According to rSCAN, CrWTaC in P-3m1 (P-3m1 order with 17% unlike pairs) (remark: doubtful: it includes the strain energy of another functional's geometry) has an E_rel (reference: P-3m1 ordering, 0% unlike pairs) of -4.905 meV/atom.
At the RPBE level, AlTaTiC in P-3m1 (P-3m1 order with 17% unlike pairs) (remark: doubtful: it includes the strain energy of another functional's geometry) shows an E_rel (reference: P-3m1 ordering, 0% unlike pairs) of -14.45 meV/atom.